We ran r2SCAN on CuV16Si7O56 (space group R-3) and found that its density is 3.02 g cm⁻³, its ΔE vs. competing phases is 78 meV/atom, its E_coh is 5.85 eV per atom and its total density of states (TDOS) at E_F is 0.22 per eV per atom. When the (120) surface of CaGeO3 perovskite (space group Pnma) is calculated with r2SCAN, the ionization potential (IP) is 6.84 eV. We ran r2SCAN on ordered CdGe0.5Si0.5P2 (space group No. 82) and found that its shear modulus G is 41 GPa and its Young's modulus of elasticity is 104 GPa. We ran r2SCAN on CaMgTi2O6 (space group R3) and found that its shear modulus G is 79 GPa and its Young's modulus of elasticity is 202 GPa.